Calculations on monoclinic BaSr2Ca3Mg6 (space group C2/m, No. 12) with PBEsol yield a density of 2.402 g/cm³, a mean distance to the nearest neighbour of 3.491 Å, a lattice constant a of 11.44 Å, a lattice constant b of 8.160 Å, a lattice constant c of 9.084 Å and a β of the conventional cell of 109.4 °. With r2SCAN, we obtain for hexagonal VNb5N6 (space group P-62m, No. 189) a density of 8.033 g/cm³, a mean distance to the nearest neighbour of 2.169 Å, a lattice constant a of 5.093 Å, a lattice constant c of 5.516 Å and a mean distance from the V site to its 6 nearest neighbours of 2.154 Å. With r2SCAN, we obtain for rhombohedral LiYSeTe (space group R3m, No. 160) a density of 4.848 g/cm³, a mean distance to the nearest neighbour of 2.913 Å, a lattice constant a of 4.200 Å, a lattice constant c of 20.35 Å and a mean distance from the Li site to its 6 nearest neighbours of 2.950 Å. Calculations on hexagonal LaCu2Si3 (space group P6/mmm, No. 191) with PBEsol yield a density of 6.152 g/cm³, a mean distance to the nearest neighbour of 2.578 Å, a lattice constant a of 5.272 Å, a lattice constant c of 3.927 Å and a mean distance from the Si site to its 8 nearest neighbours of 2.560 Å. With PBEsol, we obtain for rock-salt HfN (space group Fm-3m, No. 225) a density of 14.01 g/cm³, a mean distance to the nearest neighbour of 2.251 Å, a lattice constant a of 4.502 Å and a mean distance from the Hf site to its 6 nearest neighbours of 2.251 Å. Experimentally, it has a density of 13.8 g/cm³ (cubic, 298 K) and a = 4.512 Å (cubic, 298 K, X-ray diffraction). Calculations on Co5IrNi3 (space group P31m) with r2SCAN yield a density of 10.95 g/cm³, a mean distance to the nearest neighbour of 2.473 Å, a lattice constant a of 4.343 Å, a lattice constant c of 6.153 Å, a mean distance from Ir to its 12 nearest neighbours of 2.522 Å and a mean distance from Co to its 12 nearest neighbours of 2.506 Å. Calculations on Na5PS (space group P4/mmm) with r2SCAN yield a density of 1.949 g/cm³, a mean distance to the nearest neighbour of 2.873 Å, a lattice constant a of 4.676 Å, a lattice constant c of 6.935 Å and a mean distance from the Na site to its first shell of neighbours of 3.110 Å. Calculations on rhombohedral LaAuSi2 (space group R-3m, No. 166) with r2SCAN yield a density of 7.862 g/cm³, a mean distance to the nearest neighbour of 2.683 Å, a lattice constant a of 4.168 Å, a lattice constant c of 16.51 Å and a mean distance from the Au site to its 6 nearest neighbours of 2.559 Å. With r2SCAN, we obtain for tetragonal BaNb2O6 (space group P4/mmm, No. 123) a density of 5.452 g/cm³, a mean distance to the nearest neighbour of 2.069 Å, a lattice constant a of 3.969 Å, a lattice constant c of 8.105 Å and a mean distance from the Nb site to its 6 nearest neighbours of 2.004 Å. When BaNb2O6 (phase not stated) is measured, the density is 5.44 g/cm³. Calculations on rhombohedral YOBr (space group R-3m, No. 166) with HSE06+D3 yield a density of 4.850 g/cm³, a mean distance to the nearest neighbour of 2.478 Å, a lattice constant a of 3.812 Å, a lattice constant c of 30.16 Å and a mean distance from the Br site to its 3 nearest neighbours of 2.918 Å. With r2SCAN, we obtain for Rb2PdH6 (space group Fm-3m) (+0.8% uniaxial strain along [110]) a density of 3.027 g/cm³, a mean distance to the nearest neighbour of 1.945 Å, a shortest distance from Pd to its first shell of neighbours of 1.629 Å, a longest distance from Pd to its first shell of neighbours of 1.629 Å and a mean transverse strain of -0.230 %. With HSE06, we obtain for monoclinic Li2CuVS3Se (space group Cm, No. 8) a density of 2.549 g/cm³, a mean distance to the nearest neighbour of 2.258 Å, a lattice constant a of 8.415 Å, a lattice constant b of 8.644 Å, a lattice constant c of 5.441 Å and a β of the conventional cell of 92.01 °.